r²SCAN+rVV10 run on C13H9BCl3N [P-1] finished: electron occupation of the 2p subshell per nitrogen atom = 3.5, N 2p-band center vs. VBM (occupied states) = -5.96 eV, electron occupation of the 3p subshell per chlorine atom = 5.3, Cl 3p-band center vs. VBM (occupied states) = -2.28 eV
DFT-r2SCAN run on magnesium scandium aluminum oxide MgScAlO4 [R3m, no. 160] finished: ratio of bulk modulus to shear modulus = 2.23, longitudinal sound velocity = 9.02 km/s, shear-wave speed c_s = 4.78 km/s, mean sound velocity v_m = 5.35 km/s, Debye temp. = 721 K, minimum lattice thermal conductivity κ_min = 2.1 W/m·K
DFT-r2SCAN run on Ru-Rh compound Ru3Rh [P-6m2, no. 187] finished: wavelength of the reflectance dip = 690 nm, reflectance R(λ_dip) = 68 %
DFT-r2SCAN run on BaSr7Ti8O24 [Pm-3m] finished: average partial charge on barium by Bader partitioning = 1.56 e, average partial charge on strontium by Bader partitioning = 1.63 e, average partial charge on titanium by Bader partitioning = 2.34 e, average partial charge on oxygen by Bader partitioning = -1.32 e
r²SCAN+rVV10 run on silver mercury tin selenide Ag4Hg3Sn2Se9 [P1, no. 1] finished: elastic stiffness constant C24 = -1.8 GPa, elastic stiffness constant C25 = 4.6 GPa, elastic stiffness constant C26 = 2.3 GPa, elastic stiffness constant C34 = 3.4 GPa, elastic stiffness constant C35 = 2.2 GPa, elastic stiffness constant C36 = 4.3 GPa
r²SCAN+rVV10 run on SiP [P-3m1, no. 164] finished: density-of-states mass of conduction electrons = 1.1 mₑ, effective density of states in the conduction band at 300 K = 2.8e+19 cm⁻³, energy separation to the next conduction band = 0.20 eV, hole effective mass m_p* = 0.44 mₑ, hole DOS effective mass = 0.98 mₑ, valence-band effective DOS at 300 K = 2.4e+19 cm⁻³
r²SCAN shifted to the HSE06 gap run on BaTaSbO6 [P-31c, no. 163] finished: real part of the refractive index at 589 nm with the electric field perpendicular to c = 1.92, refractive index at 589 nm for light polarized along c = 1.84
DFT-HSE06 run on BaAmO3 [Imma] finished: theoretical band gap = 1.89 eV